First-principles data

## La$_2$MnGe$_4$ (Amm2, orthorhombic)
r2SCAN results
density: 6.45 g/cm3

## Ba$_2$La$_3$Cr$_3$Ti$_2$O$_{15}$ (Cmmm, orthorhombic)
r2SCAN+U results
density: 6.49 g/cm3